DFT results

formula, space group, system, functional, average volume per atom [Å3/atom]
Sn3Ge3N8, R-3m, +2.25% biaxial strain in the (0001) plane, PBEsol, 12.0
Y4Pd4AlBi, P4/m, +3% uniaxial strain parallel to [100], PW91, 22.5
VMnNiGe, F-43m, pressure: 16 GPa, PBE, 11.4
Ca2Ni6P5, I4/mmm, pressure: 6 GPa, r²SCAN, 13.0